With r²SCAN+rVV10, we obtain for an unsupported 8-cation-layer Hf0.5Zr0.5O2 (100) slab cleaved from the tetragonal P42/nmc phase (top and bottom each with 1 extra O as peroxide per 37 Å² cell, alternating atomic layers of Hf and Zr, (hkl) in the 3.6 × 3.6 × 5.2 Å setting) (remark: not checked against measurements; it may have no barrier to the lower form; only metastable) a mean cation Bader charge in cation layer 7 (counted from the face with the higher vacuum level) of 2.65 e and a mean cation Bader charge in cation layer 8 (counted from the face with the higher vacuum level) of 2.60 e.
With HSE06-D3(BJ)//r²SCAN+rVV10, we obtain for the ligand transfer Cl* + Al(CH3)3 → CH3* + AlCl(CH3)2, which hands CH3 to a top Hf atom (originally bonded to 4 O and 3 Cl) on Cl-covered monoclinic HfO2(-111), 9.2 Cl atoms/nm² (surface area of 1.31 nm² per cell) (remark: r2SCAN+rVV10 missed its lab check on barriers; a far lower form of the product probably exists; a lower path may exist; includes the strain of a crowded layer) a reverse barrier (from the adsorbed products) of 0.82 eV.
With PBEsol, we obtain for amorphous Ru36Al54O10 (a-Ru36Al54O10) (quenched from the melt) (remark: its elements have begun to separate, so it may depend on the cell's size; a learned potential made the glass) a density of states at the Fermi level of 0.46 states/(eV atom).
Calculations on a lone Mn atom adsorbed on Mo(110) with both in-plane lattice constants expanded by 1.5% with r²SCAN+rVV10 yield a distance to the nearest Mo atom (at the easiest hop's saddle) of 2.58 Å, a height above the clean surface's outermost atom (at the easiest hop's saddle) of 2.11 Å, a Bader charge (at the easiest hop's saddle) of 0.25 e and a magnitude of its Hirshfeld spin moment (at the easiest hop's saddle) of 4.45 μB.
Calculations on the protonolysis reaction RuO(NH2)F3(g) + NH3(g) → RuO(NH2)2F2(g) + HF(g) with transition-state theory with Eckart tunneling on PBE0-D3(BJ)//ωB97X-D3(BJ) (remark: the same calculation in ωB97M-V missed its lab check on rates; overstated, as the saddle lies below the reactants) yield a log10 of the rate constant in cm³ molecule⁻¹ s⁻¹ (100 °C, high-pressure limit) of -11.3, a log10 of the rate constant in cm³ molecule⁻¹ s⁻¹ (200 °C, high-pressure limit) of -11.9, a log10 of the rate constant in cm³ molecule⁻¹ s⁻¹ (300 °C, high-pressure limit) of -12.2 and a log10 of the rate constant in cm³ molecule⁻¹ s⁻¹ (400 °C, high-pressure limit) of -12.4.
Calculations on a Ga atom (bonded to 6 O; 3.89 Å from the defect) at interstitial H (charge +1; as a hydroxyl; nearest metals Zn at 2.3 Å, In at 2.6 Å, Ga at 2.8 Å, Zn at 2.9 Å and Ga at 2.9 Å) in amorphous phase of In-Ga-Zn-O with 1:3:2 cation stoichiometry with r2SCAN (remark: such values missed their lab check; a learned potential made the glass; includes a lasting rearrangement of the glass) yield a quadrupole coupling C_Q of ⁷¹Ga of 20.1 MHz and a field-gradient asymmetry η of 0.75.
With PBEsol on r²SCAN geometries, we obtain for silicon substituting for aluminum (Si_Al) in Ta2AlC (#194) (remark: not checked against measurements) a solution energy (against bulk Si and bulk Al) of 0.04 eV.
With r²SCAN+rVV10, we obtain for tetragonal (P42/nmc) HfO2 co-doped with 6.25 at.% Si and 6.25 at.% Sn (cation basis) (zero pressure, one Hf28Si2Sn2O64 SQS) (remark: not checked against measurements; the tetragonal cell is distorted, and is tetragonal only on average) a shortest edge of the pseudocubic cell of 5.028 Å, a middle edge of the pseudocubic cell of 5.032 Å and a longest edge of the pseudocubic cell of 5.231 Å.
With r2SCAN, we obtain for an In atom (bonded to 6 O; 3.42 Å from the defect) at interstitial H (charge +1; as a hydroxyl; nearest metals In at 2.6 Å, In at 2.7 Å, In at 3.1 Å, In at 3.3 Å and In at 3.4 Å) in a-In2O3 (remark: such values missed their lab check, which had only other elements; a learned potential made the glass; includes a lasting rearrangement of the glass) a quadrupole coupling C_Q of ¹¹⁵In of 129 MHz and a field-gradient asymmetry η of 0.75.
Calculations on the arsenic vacancy (V_As) close to the interface of indium-terminated InAs(001) with Al2O3 (5.1 Å into the InAs from interface 1, the upper cation-terminated (001) face of InAs against Al2O3, site bonded to 4 In) with HSE06 (remark: one site in one model; one charge is only metastable; this method missed its lab check) yield a transition level above valence band of InAs (+1/0) of 0.75 eV, a transition level below conduction band of InAs (+1/0) of -0.50 eV, a transition level above valence band of amorphous Al2O3 (+1/0) of 3.11 eV, a transition level below conduction band of amorphous Al2O3 (+1/0) of 2.33 eV, a transition level above valence band of InAs (+1/-1) of 0.65 eV and a transition level below conduction band of InAs (+1/-1) of -0.40 eV.
With TASK on r²SCAN geometries, we obtain for AlSb (F-43m) with C on 1.56% of the Sb sites (2.7×10²⁰ cm⁻³) (periodic array of neutral dopants, at the undoped r2SCAN+rVV10 lattice, no spin-orbit coupling) (remark: not checked against measurements) a shift on doping of the lowest level into which the conduction band edge splits of -0.027 eV, a spectral weight of the lowest level into which the conduction band edge splits of 79 %, a shift on doping of the second-lowest level into which the conduction band edge splits of 0.107 eV and a spectral weight of the second-lowest level into which the conduction band edge splits of 11 %.
Calculations on the removal of one surface atom as IrCl3(g) on initially bare Ir(100), after adsorbing 3.4 Cl per nm² (1.18 nm² cell) with r²SCAN+rVV10 (remark: not checked against measurements; an upper bound) yield a removal energy (at the easiest site found, with any ligands taken from the surface) of 8.17 eV.